{"compound": "monoclinic yttrium niobate", "space_group": "P2/c", "method": "LDA", "harmonic average of the effective mass of holes over crystal directions [m₀]": 1.712}
{"compound": "tetragonal yttrium scandium aluminum nitride YSc2AlN4", "space_group": "I4/mmm", "method": "PBE", "harmonic average of the effective mass of holes over crystal directions [m₀]": 0.381}
{"compound": "sarcopside-type Ni3P2O8", "method": "PBEsol", "remark": "doubtful", "harmonic average of the effective mass of holes over crystal directions [m₀]": 1.879}
{"compound": "monoclinic Cd2Zn8S8TeSe", "space_group": "Pm", "system": "-0.75% strain applied along the [100] axis", "method": "PBEsol", "harmonic average of the effective mass of holes over crystal directions [m₀]": 0.318, "E(ε) − E(0) [meV atom⁻¹]": 0.311, "axial stress under uniaxial loading (tensile positive) [GPa]": -0.556}
{"compound": "rhombohedral cesium bismuth oxide CsBiO2", "space_group": "R-3m", "method": "PBE", "harmonic average of the effective mass of holes over crystal directions [m₀]": 1.588}
{"compound": "orthorhombic ScPb2SbO6", "space_group": "Imm2", "system": "-0.8% (100) biaxial strain", "method": "AM05", "harmonic average of the effective mass of holes over crystal directions [m₀]": 0.696}
{"compound": "orthorhombic lithium indium oxide", "space_group": "Cmmm", "method": "mBJ", "harmonic average of the effective mass of holes over crystal directions [m₀]": 2.086}
{"compound": "In3AlO6", "space_group": "R-3", "system": "R3 order with 12% unlike pairs", "method": "PBEsol", "remark": "doubtful", "harmonic average of the effective mass of holes over crystal directions [m₀]": 1.375}
{"compound": "cristobalite-type boron phosphate", "method": "LDA", "remark": "doubtful", "harmonic average of the effective mass of holes over crystal directions [m₀]": 3.493}
{"compound": "monoclinic Al4P3As", "space_group": "Cm", "method": "PBEsol", "harmonic average of the effective mass of holes over crystal directions [m₀]": 0.316, "shear modulus (VRH average) [GPa]": 44.14, "Young's modulus E in the Hill approximation [GPa]": 112.5}
{"compound": "NaCuS", "space_group": "P4/nmm", "system": "+3% biaxial strain in the (001) plane", "method": "WC", "remark": "doubtful: the gap is so narrow that the bands may be inverted", "harmonic average of the effective mass of holes over crystal directions [m₀]": 0.261}
{"compound": "Al5PAs2Sb2", "space_group": "Cm", "method": "PBE+D3(BJ)", "harmonic average of the effective mass of holes over crystal directions [m₀]": 0.329}
{"compound": "orthorhombic BaSrHfTiO6", "space_group": "Pmmm", "system": "-0.75% strain applied along the [001] axis", "method": "PBE", "harmonic average of the effective mass of holes over crystal directions [m₀]": 1.315, "E(ε) − E(0) [meV atom⁻¹]": 0.679, "axial stress under uniaxial loading (tensile positive) [GPa]": -1.933}
{"compound": "Cd5ZnS5Se", "space_group": "P2", "system": "-3% uniaxial strain along [001]", "method": "LDA", "harmonic average of the effective mass of holes over crystal directions [m₀]": 0.238}
{"compound": "tetragonal zirconium hafnium oxide ZrHfO4", "space_group": "I-4m2", "system": "+1.5% (001) biaxial strain", "method": "optB88-vdW", "harmonic average of the effective mass of holes over crystal directions [m₀]": 2.134}
{"compound": "monoclinic lanthanum lutetium oxide", "space_group": "C2/m", "method": "r2SCAN", "remark": "doubtful", "harmonic average of the effective mass of holes over crystal directions [m₀]": 2.188}
{"compound": "rhombohedral Mg2TiGeO6", "space_group": "R3", "system": "+1% strain along [0001], no Poisson relaxation", "method": "LDA", "harmonic average of the effective mass of holes over crystal directions [m₀]": 1.465, "E(ε) − E(0) [meV atom⁻¹]": 0.716, "axial stress under uniaxial loading (tensile positive) [GPa]": 2.872}
{"compound": "tetragonal lead zirconate", "space_group": "P4mm", "system": "under biaxial strain of +3.6% in the (100) plane, other dimensions fixed", "method": "rVV10", "remark": "doubtful", "harmonic average of the effective mass of holes over crystal directions [m₀]": 0.667}
{"compound": "monoclinic scandium indium nitride Sc5InN6", "space_group": "C2/m", "method": "PBEsol", "harmonic average of the effective mass of holes over crystal directions [m₀]": 0.457}
{"compound": "monoclinic indium gallium aluminum phosphide InGaAl2P4", "space_group": "Pm", "system": "-1.5% strain applied along the [010] axis", "method": "r2SCAN", "harmonic average of the effective mass of holes over crystal directions [m₀]": 0.400, "E(ε) − E(0) [meV atom⁻¹]": 2.042, "axial stress under uniaxial loading (tensile positive) [GPa]": -1.990}
{"compound": "rhombohedral indium aluminum nitride In2Al3N5", "space_group": "R-3m", "system": "+2.4% (0001) biaxial strain", "method": "r2SCAN", "harmonic average of the effective mass of holes over crystal directions [m₀]": 0.807, "E(ε) − E(0) [meV atom⁻¹]": 19.53, "mean in-plane stress σ_∥ (positive = tensile) [GPa]": 12.55}
{"compound": "trigonal ScGe2SbSe5", "space_group": "P3m1", "method": "rVV10", "harmonic average of the effective mass of holes over crystal directions [m₀]": 0.785}
{"compound": "rhombohedral Li4PCl", "space_group": "R-3m", "system": "+2% (0001) biaxial strain", "method": "PBEsol", "remark": "doubtful", "harmonic average of the effective mass of holes over crystal directions [m₀]": 0.470}
{"compound": "monoclinic Mg3N2O8", "space_group": "P21/c", "system": "+1% strain applied along the [001] axis", "method": "PBE+D3", "remark": "doubtful", "harmonic average of the effective mass of holes over crystal directions [m₀]": 7.424}